| crystal | symmetry | system | functional | γ_surf [J/m2] |
|---|---|---|---|---|
| Sc3IrRh2Sn3 (10-10) surface | P-62m | 12.8 Å thick | PET-OMAD-S (machine-learned potential) | 1.47 |